DFT results

formula; symmetry; system; method; remark; result; experiment
Ga₂Ni₂Ca; -; thin (100)-oriented layer, thickness ~8 Å, Eu replacing the outermost Ca atoms; r2SCAN meta-GGA; -; "DOS within ~0.2 eV of EF 0.681 states/eV per atom; spin polarization ratio near the Fermi energy 16.74 %; largest local magnetic moment (spin contribution) 6.873 Bohr magnetons"; -
beta-TeO₃; -; Lu substituting for Te, doped with 25% lutetium; r2SCAN meta-GGA; -; "cell parameter a 5.014 Å; unit cell dimension c 14.32 Å; mean distance between the dopant and its 6 nearest neighbours 2.169 Å; relative change in volume per atom 12.62 %"; -
AlGaNP; Pmn2₁; neutral N self-interstitial, 32-site supercell, all Δμ = 0 relative to the elemental phases; MS-B86bl; doubtful: it includes the strain energy of another functional's geometry; E_f 1.2 eV; -
GaRuV; I4mm; -; TM; -; calculated energy gap 0.0 eV; -
Mn2Co2SiGe; P-6m2; (11-20) surface, 6.0 Å film; DFT (PBEsol); -; specific surface energy 2.2 J/m²; -
Mg14InSn; P4/mmm; Cd substituting for Mg (site 2 of 5), 1 in 28; HSE06 hybrid DFT; -; DOS within ~0.4 eV of EF 0.347 states/eV per atom; -
NiK₃O₂; P4₂/mnm; (100)-oriented surface, film thickness 12.0 Å; r2SCAN meta-GGA; -; ionization potential (IP) 1.9 eV; -
InZnHf₄C₂; P6̄m2; -; HSE03; -; DOS within ~0.2 eV of EF 0.394 states/eV per atom; -
Ni₅Co₄; I4/mmm; (001)-oriented surface, film thickness 3.5 Å; EAM (force field); -; specific surface energy 2.0 J/m²; -
ordered MgZr₀.₅Ti₀.₅; -; thin (110)-oriented layer, thickness ~8 Å, Ag replacing the outermost Mg atoms; DFT (PBEsol); doubtful: the cells may be in different spin or electronic states, so their differences needn't come from the stated change; DOS within ~0.2 eV of EF 1.093 states/eV per atom; -
YbCuPbSe3; Cmcm; -; r²SCAN+SOC; -; DOS within ~0.4 eV of EF 1.787 states/eV per atom; -
Al₅PdZr; P4/mmm; -; r2SCAN meta-GGA; -; "cell parameter a 4.217 Å; unit cell dimension c 6.741 Å"; -
MnNaRb₂H₆; P3̄m1; neutral vacancy on the Rb sublattice, 60-site supercell, all Δμ = 0 relative to the elemental phases; r2SCAN meta-GGA; -; E_f 1.3 eV; -
TaMoN2; P-6m2; (11-20) surface, 5.7 Å film; HSE06 hybrid DFT; doubtful: it includes the strain energy of another functional's geometry; specific surface energy 2.6 J/m²; -
GaLa₂N₃; C2/c; (001)-oriented surface, film thickness 11.9 Å; DFT (PBEsol); -; specific surface energy 1.3 J/m²; -
GaZnMn₄C₂; P6̄m2; (112̄0)-oriented surface, film thickness 5.7 Å; BEEF-vdW; -; magnetic moment 1.0 μ_B/atom; -
NbCl₂BrI; Immm; S substituting for Cl, 1/12 substitution; GW (G0W0@r²SCAN); -; "calculated largest energy gap near the Fermi level 1.690 eV; calculated E_LUMO − E_HOMO 1.690 eV"; -
Nb₃S₄; P6₃/m; Ag substituting for Nb, 1/12 substitution; SG4; -; DOS within ~0.4 eV of EF 0.422 states/eV per atom; -
Al₂Ag₄Mg; R3̄m; -; WC; -; calculated energy gap 0.0 eV; -
InAl₂YN₄; P2/m; -; DFT (PBEsol); -; conduction-band effective mass 0.31 m_e; -
orthorhombic TiCaO₃; Pnma; (001)-oriented surface, film thickness 8.0 Å; HSEsol; -; calculated minimum vertical band gap 3.706 eV; bulk TiCaO3 (orthorhombic perovskite, Pnma): smallest direct gap = 3.5 eV (Gamma-Gamma, approximate)
La₅SiTe₄; I4/m; (100)-oriented surface, film thickness 10.0 Å; r²SCAN+SOC; doubtful: it includes the strain energy of another functional's geometry; specific surface energy 0.8 J/m²; -
ordered YSc₁.₅In₀.₅N₃; Pm; neutral vacancy on the Sc sublattice (site 1 of 3), cell size N_atoms = 24; PBEsol+SOC; doubtful: the moment doesn't fit the electron count, so bands are partly filled on this k-mesh; "net magnetic moment of the simulation cell (spin only) 0.763 Bohr magnetons; largest local magnetic moment (spin contribution) 0.174 Bohr magnetons; maximum on-site orbital magnetic moment (absolute value) 0.003 Bohr magnetons"; -
Rh₃CoAs₄P₄; P1; -; r2SCAN meta-GGA; -; volume 16 Å³/atom; -
Y3ScO6; R-3; La substituting for Sc (site 2 of 2), 1 in 4; HSE06 hybrid DFT; -; "calculated largest energy gap near the Fermi level 5.882 eV; calculated E_LUMO − E_HOMO 5.882 eV"; -
WV₂B₆; P6/mmm; (101̄0)-oriented surface, film thickness 9.0 Å; TM; doubtful; DOS within ~0.2 eV of EF 0.563 states/eV per atom; -
Ir₂NbTiY; I4̄m2; (100)-oriented surface, film thickness 4.3 Å; rev-vdW-DF2; -; work function 4.1 eV; -
Zn₂Cu₇Y₃; C2/m; neutral vacancy on the Y sublattice (16-fold site), cell size N_atoms = 36; r2SCAN meta-GGA; -; DOS within ~0.4 eV of EF 0.534 states/eV per atom; -
Sn₂GaIn₆; C2/m; (100)-oriented surface, film thickness 6.2 Å; HSE06 hybrid DFT; -; calculated energy gap 0.0 eV; -
GaNiTa; I4mm; (110)-oriented surface, film thickness 12.1 Å; HSE06 hybrid DFT; doubtful: it includes the strain energy of another functional's geometry; specific surface energy 2.0 J/m²; -
SnPd₄; Fdd2; neutral vacancy on the Pd sublattice (13-fold site), cell size N_atoms = 30; HSE06 hybrid DFT; -; DOS within ~0.4 eV of EF 0.371 states/eV per atom; -
HfSnK₂Se₄; P2/m; Sb substituting for Sn, 1/4 substitution; HSE06 hybrid DFT; -; "calculated largest energy gap near the Fermi level 0.780 eV; calculated E_LUMO − E_HOMO 0.000 eV"; -